Computed values

Compound & Symmetry & Case & Theory & Remark & Result & lab value \\
\hline
P$_2$RuW & Pmn2$_1$ & - & PBE & - & near-Fermi-level density of states (DOS, window half-width ≈ 0.2 eV) 0.610 states/eV per atom & - \\
HfNb$_2$Si$_4$W & Pm & - & PBE & - & near-Fermi-level density of states (DOS, window half-width ≈ 0.2 eV) 0.562 states/eV per atom & - \\
MoSi$_2$Ta & R$\bar{3}$m & - & PBE & - & near-Fermi-level density of states (DOS, window half-width ≈ 0.2 eV) 0.911 states/eV per atom; ⟨v$_F$⟩ 3.656 10⁵ m/s; isotropic shear modulus μ (Hill approximation) 40.51 GPa; E$_{Hill}$ 112.4 GPa; elastic constant C$_{11}$ 229.7 GPa; elastic constant C$_{12}$ 121.8 GPa & - \\
rhombohedral O$_3$V$_2$ & - & - & PBEsol & doubtful & near-Fermi-level density of states (DOS, window half-width ≈ 0.2 eV) 0.303 states/eV per atom; spin polarisation near the Fermi level 19.79 %; maximum spin magnetic moment on a single atom 1.018 μ_B & ordered moment = 1.2 μB (for V) \\
RuCoSi2 & P21 & -4.5% biaxial strain in the (001) plane & PBEsol & - & near-Fermi-level density of states (DOS, window half-width ≈ 0.2 eV) 0.676 states/eV per atom; strain energy per atom 55.78 meV atom⁻¹; avg. in-plane stress (+ = tension) -18.07 GPa & - \\
AlLa$_2$O$_6$Ru & I4/m & -1% (001) biaxial strain & PBE & - & near-Fermi-level density of states (DOS, window half-width ≈ 0.2 eV) 0.426 states/eV per atom; spin polarisation near the Fermi level -89.33 %; maximum spin magnetic moment on a single atom 0.678 μ_B & - \\
CoGeNi$_3$Si$_3$ & Pm & - & LDA & doubtful: the average over energy may be far from the value at the Fermi level itself, and can even change the other way & near-Fermi-level density of states (DOS, window half-width ≈ 0.2 eV) 0.279 states/eV per atom & - \\
Pt2GeSi & Pmn21 & - & SCAN & - & near-Fermi-level density of states (DOS, window half-width ≈ 0.2 eV) 0.220 states/eV per atom & - \\